Calculated properties

Crystal, Symmetry, Method, Result, lab value
InTe, "R3̄m, No. 166", DFT (PBE), density 6.10 g/cm³; E_hull (compound itself excluded from the hull) 156 meV atom⁻¹; cohesive energy (E_coh) 2.55 eV/atom; DOS at the Fermi level 0.34 per eV per atom, "InTe (tetragonal, I4/mcm): density 6.29 g/cm³"
KBiF₄, "R3̄m, No. 166", DFT (PBEsol), density 5.26 g/cm³, -